Simulation summary

Ga<sub>2</sub>N<sub>3</sub>Ti<sub>5</sub> in R-3m, No. 166, Hf dopant on a Ti site (Hf<sub>Ti</sub>) (site 1 of 3), doped with 20% hafnium
functional: DFT (LDA)
mean density of states in a window of roughly ±0.4 eV centred on E<sub>F</sub>: 0.462 states/eV per atom

MoSi2-type Ti2Pd in I4/mmm, Zr substituting for Ti, 1 in 18
functional: HSE12s
mean density of states in a window of roughly ±0.4 eV centred on E<sub>F</sub>: 0.546 states/eV per atom

HfRu<sub>3</sub>Sc<sub>2</sub> in P4/mmm, No. 123, neutral missing Sc atom (v<sub>Sc</sub>), supercell of 24 atoms
functional: hybrid DFT (HSE06)
mean density of states in a window of roughly ±0.4 eV centred on E<sub>F</sub>: 0.528 states/eV per atom

Nb2MoReS8 in Imm2, Bi substituting for S (site 3 of 4), 1 in 16
functional: r2SCAN+D3(BJ)
remark: doubtful: the average over energy may be far from the value at the Fermi level itself, and can even change the other way
mean density of states in a window of roughly ±0.4 eV centred on E<sub>F</sub>: 0.490 states/eV per atom

Cu<sub>3</sub>Ta<sub>4</sub> in P6/mmm, No. 191, neutral missing Cu atom (v<sub>Cu</sub>), supercell of 28 atoms
functional: DFT-PBEsol
mean density of states in a window of roughly ±0.4 eV centred on E<sub>F</sub>: 0.841 states/eV per atom

FeIrRhV in I-4m2, No. 119
functional: TM
remark: doubtful
mean density of states in a window of roughly ±0.4 eV centred on E<sub>F</sub>: 0.820 states/eV per atom
largest atomic spin magnetic moment: 2.475 μ_B

Au<sub>4</sub>CuMg<sub>2</sub>Sn in R-3m, No. 166, neutral missing Au atom (v<sub>Au</sub>) (14-fold site), supercell of 32 atoms
functional: AM05
mean density of states in a window of roughly ±0.4 eV centred on E<sub>F</sub>: 0.286 states/eV per atom

C<sub>7</sub>Hf<sub>6</sub>Nb in R-3m, No. 166
functional: hybrid DFT (HSE06)
mean density of states in a window of roughly ±0.4 eV centred on E<sub>F</sub>: 0.145 states/eV per atom